Computed values

Compound & Space group & Functional & Result \\
\hline
hexagonal CsCdP & P63/mmc, #194 & HSE & calculated least direct gap 0.96 eV; density 4.65 g/cm³; energy above competing phases 13 meV/atom \\
Zr2BrCl & R3m & r2SCAN+rVV10 & formation energy -1.4 eV/atom \\
orthorhombic YCoC2 & Amm2, #38 & r²SCAN & density 5.98 g/cm³; energy above competing phases 5 meV/atom; cohesive energy 6.40 eV/atom; states at Fermi level 0.35 per eV per atom \\
monoclinic CsSb4F13 & C2, #5 & r²SCAN & density 4.56 g/cm³; cohesive energy 3.83 eV/atom \\
rhombohedral PbGeTe2 & R3m, #160 & r2SCAN+rVV10 & volume 31 Å³/atom \\
rhombohedral LiCu2 & R-3m, #166 & optB86b-vdW & density 6.11 g/cm³; energy above competing phases 56 meV/atom; states at Fermi level 0.31 per eV per atom \\
monoclinic GeWO4 & P2/c, #13 & r2SCAN+D4 & magnetic moment 0.0 μB/atom \\
rhombohedral InP3 & R-3m, #166 & r2SCAN+rVV10 & magnetic moment 0.0 μB/atom \\